First-principles data

RPBE ΔSCF on r²SCAN+rVV10 geometries gives a C atom (bonded to H and 2 C, and to Ru of the surface; one of 2 alike) of intact adsorbed (2,4-dimethylpentadienyl)(ethylcyclopentadienyl)ruthenium on bare RuAl(110) (coverage 1.00 per nm²) (remark: its lab check passed, but had no case like this; partly dissociated, with a bond stretched by over 18%) a C 1s core-electron binding energy (CEBE) from E_F on a scale anchored to one measured line of 284.20 eV.
HSE06 ΔSCF on r²SCAN+rVV10 geometries predicts that a C atom (in C6H16HfN2; bonded to 2 H, N and C; one of 2 alike) of the adsorbed product of the step O-Hf(NEtMe)3* + H → O-Hf(NEtMe)2* + HNEtMe (earlier: Hf(NEtMe)4 binds at O-H and loses NEtMe as HNEtMe) on (101)-oriented α-cristobalite SiO2 with a single-silanol surface concentration of 4.9 × 10¹⁴ cm⁻² (coverage 0.61 per nm²) (remark: its lab check passed, but had no case like this; the product may have lower forms) has a C 1s BE (vs. E_vac of the adsorbate-free surface, one-point calibration to experiment) of 290.87 eV.
r²SCAN ΔSCF on r²SCAN+rVV10 geometries gives a C atom (bonded to 3 H and C; the higher in binding energy of 2 such) of intact adsorbed iPrOH on amorphous HfO2 with a surface OH density of 6.7 nm⁻² (coverage 0.84 per nm²) (remark: its lab check passed, but had no case like this; one small patch, and a learned potential made the glass) a C 1s BE (vs. E_vac of the adsorbate-free surface, one-point calibration to experiment) of 289.88 eV.
PBEsol ΔSCF on r²SCAN+rVV10 geometries gives a C atom (in C6H5CoO; bonded to O and Co, and to 3 Ru of the surface) of reacted CoCp(CO)2 (split into C6H5CoO (on Ru) and CO (on Ru)) on clean Ru(0001) (coverage 0.99 per nm²) (remark: its lab check passed, but had no case like this; other products may be lower) a C 1s core-electron binding energy (CEBE) from E_F on a scale anchored to one measured line of 285.42 eV.
RPBE ΔSCF on r²SCAN+rVV10 geometries gives a C atom (in C4H10AlO; bonded to 3 H and Al) of reacted AlMe2(OiPr) (split into C4H10AlO (on Rh) and CH3 (on Rh)) on clean Rh(111) (coverage 1.01 per nm²) (remark: its lab check passed, but had no case like this; other products may be lower) a C 1s core-electron binding energy (CEBE) from E_F on a scale anchored to one measured line of 283.40 eV.
r²SCAN ΔSCF on r²SCAN+rVV10 geometries predicts that a C atom (bonded to 3 H and C; C-C 1.50 Å) of intact adsorbed acetylacetone (enol) on clean C54 TiSi2(001) surface (coverage 0.64 per nm²) (remark: its lab check passed, but had no case like this; the thin slab distorts; the surface is metastable, as it has a lower form; the hole is probably overscreened in this small cell; a charge-transfer final state, so the main line may lie higher) has a C 1s core-electron binding energy (CEBE) from E_F on a scale anchored to one measured line of 285.72 eV.
r²SCAN ΔSCF on r²SCAN+rVV10 geometries gives a C atom (in C6H5CoO; bonded to H, 2 C and Co; one of 5 alike) of the adsorbed product of the step CoCp(CO)2 → Co(C5H5)(CO)* + CO* on clean Ir(111) (coverage 0.98 per nm²) (remark: its lab check passed, but had no case like this; the product may have lower forms) a C 1s core-electron binding energy (CEBE) from E_F on a scale anchored to one measured line of 284.08 eV.
PBEsol ΔSCF on r²SCAN+rVV10 geometries gives a C atom (in C8H24N4Ta; bonded to 3 H and N; one of 8 alike) of the adsorbed product of the step O-H* + Ta(NMe2)5 → O-Ta(NMe2)4* + HNMe2 on hydroxylated α-Al2O3(0001), with 15.3 bridging OH per nm² (coverage 0.73 per nm²) (remark: its lab check passed, but had no case like this; the product may have lower forms) a C 1s BE (vs. E_vac of the adsorbate-free surface, one-point calibration to experiment) of 289.41 eV.
PBEsol ΔSCF on r²SCAN+rVV10 geometries gives a C atom (bonded to 3 H and C) of intact adsorbed HexSH on clean Mo(110) (coverage 0.89 per nm²) (remark: its lab check passed, but had no case like this; at best metastable, as a reacted form is lower; the hole is probably overscreened in this small cell) a C 1s core-electron binding energy (CEBE) from E_F on a scale anchored to one measured line of 284.91 eV.
r²SCAN ΔSCF on r²SCAN+rVV10 geometries predicts that a C atom (in C4H13N2Si; bonded to 3 H and N; C-N 1.49 Å; one of 3 alike) of reacted SiH(NMe2)3 (split into C4H13N2Si (on Si) and C2H6N (on Si)) on bare Si(100) in the p(2×2) buckled-dimer reconstruction (coverage 0.85 per nm²) (remark: its lab check passed, but had no case like this; other products may be lower) has a C 1s BE (vs. E_vac of the adsorbate-free surface, one-point calibration to experiment) of 291.47 eV.
r²SCAN ΔSCF on r²SCAN+rVV10 geometries gives a C atom (in C8H10O2Ru; bonded to 3 C and Ru; one of 2 alike) of the adsorbed product of the step Ru(dmbd)(CO)3 → Ru(dmbd)(CO)2* + CO* (dmbd = 2,3-dimethylbutadiene) on clean Co(0001) (coverage 1.19 per nm²) (remark: its lab check passed, but had no case like this; the product may have lower forms; a charge-transfer final state, so the main line may lie higher) a C 1s core-electron binding energy (CEBE) from E_F on a scale anchored to one measured line of 284.59 eV.
RPBE ΔSCF on r²SCAN+rVV10 geometries gives a C atom (bonded to 3 H and N; one of 10 alike) of intact adsorbed Ta(NMe2)5 on clean TiN(100) (coverage 0.86 per nm²) (remark: its lab check passed, but had no case like this; the hole is probably overscreened in this small cell) a C 1s core-electron binding energy (CEBE) from E_F on a scale anchored to one measured line of 286.06 eV.